* Cu2InGaO4 (space group C2/m): LDA+U (remark: doubtful) hole mass (harmonic mean over directions) 2.362 m_e
* monoclinic AuAlSe2 (gold aluminum selenide) (space group C2/c): rMS-RPBEl hole mass (harmonic mean over directions) 0.469 m_e
* orthorhombic CsCaBr2Cl (space group Cmmm): PBEsol+D3(BJ) (remark: doubtful) hole mass (harmonic mean over directions) 1.136 m_e
* rhombohedral In4Al3N7 (indium aluminum nitride) (space group R3m): r²SCAN hole mass (harmonic mean over directions) 0.458 m_e
* hexagonal MgCdSSe (space group P6_3mc): LDA hole mass (harmonic mean over directions) 0.308 m_e
* monoclinic CsKAuP (cesium potassium gold phosphide) (space group P2_1/m): r²SCAN (remark: doubtful) hole mass (harmonic mean over directions) 2.235 m_e
* tetragonal Cs2AsBr5 (space group I4mm): r²SCAN hole mass (harmonic mean over directions) 2.054 m_e
* rhombohedral Pb5S4Se (space group R-3m): vdW-DF-cx (remark: doubtful: the gap is so narrow that the bands may be inverted) hole mass (harmonic mean over directions) 0.107 m_e
* tetragonal HfSnS4 (hafnium tin sulfide) (space group I-4): TASK hole mass (harmonic mean over directions) 1.386 m_e
* rhombohedral Cd4HgS4Se (space group R3m): LMBJ hole mass (harmonic mean over directions) 0.454 m_e
* trigonal Hg3Zn3S4Se2 (space group P3m1): GGA-PBEsol (remark: doubtful: the gap is so narrow that the bands may be inverted) hole mass (harmonic mean over directions) 0.106 m_e
* orthorhombic K2AuAs (potassium gold arsenide) (space group Cmcm): GGA-PBEsol (remark: doubtful) hole mass (harmonic mean over directions) 1.407 m_e
* tetragonal HfTa2WO10 (hafnium tantalum tungsten oxide) (space group P4mm): PBEsol+U (remark: doubtful) hole mass (harmonic mean over directions) 0.602 m_e
* orthorhombic Ba3MgO4 (barium magnesium oxide) (space group Cmmm): LDA hole mass (harmonic mean over directions) 0.832 m_e
* rhombohedral B3Al2As4Sb (space group R3m): r²SCAN hole mass (harmonic mean over directions) 0.289 m_e
* monoclinic La2TaNbO8 (lanthanum tantalum niobium oxide) (space group Cm): GGA-PBEsol (remark: doubtful) hole mass (harmonic mean over directions) 2.383 m_e
* monoclinic Hf2PtSe3STe2 (space group Cm): r²SCAN+D3(BJ) hole mass (harmonic mean over directions) 0.279 m_e, energy of mixing from Hf2PtSe4Te2 and Hf2PtS4Te2 in the Cm structure 11.32 meV/atom
* monoclinic Zn3AsCl2I (space group Pm): TASK hole mass (harmonic mean over directions) 0.391 m_e
* cubic Ca3ZnO4 (calcium zinc oxide) (space group Pm-3m): LDA hole mass (harmonic mean over directions) 1.018 m_e, shear modulus (Hill average) 85.95 GPa, Young's modulus (Hill average) 213.6 GPa, highest zone-centre vibration of the computed cell 429.9 cm⁻¹, Poisson's ratio (Hill average) 0.243, longitudinal speed of sound in a polycrystal 7.731 km/s
* In4AlSbP4 (space group Imm2): LDA hole mass (harmonic mean over directions) 0.144 m_e, energy of mixing from In4AlSb5 and In4AlP5 in the Imm2 structure 25.30 meV/atom
* monoclinic BaBiSe3 (barium bismuth selenide) (space group C2/m): GGA-PBEsol hole mass (harmonic mean over directions) 0.303 m_e, shear modulus (Hill average) 12.57 GPa, Young's modulus (Hill average) 32.96 GPa, Poisson's ratio (Hill average) 0.311, longitudinal speed of sound in a polycrystal 2.796 km/s
* orthorhombic Li2MgI4 (lithium magnesium iodide) (space group Cmmm): r²SCAN+D3(BJ) (remark: doubtful) hole mass (harmonic mean over directions) 0.706 m_e
* Cd3ZnTe4 (space group P3m1): LDA hole mass (harmonic mean over directions) 0.165 m_e
* InGe2NbO8 (space group I-4m2): GGA-PBEsol (remark: doubtful) hole mass (harmonic mean over directions) 2.771 m_e